First-principles data

| Compound | Symmetry | Case | Theory | Remark | Result |
|---|---|---|---|---|---|
| Sn3ZnO4 | Pmm2 | sheet, 2 layers | r²SCAN+D3(BJ) | - | mean distance to the nearest neighbour 2.090 Å; height between the outermost atoms 7.114 Å; mean spacing of the layers 4.816 Å |
| TiWGe2Si2 | F222 | - | r2SCAN meta-GGA | doubtful: it includes the strain energy of another functional's geometry | energy of formation -0.20 eV per atom |